DFT results

- CuZn$_2$AlPo$_4$ (space group Pmn2$_1$, no. 31): r2SCAN crystal density 7.05 g/cm³, energy relative to competing phases 44 meV per atom, cohesive energy 2.61 eV atom⁻¹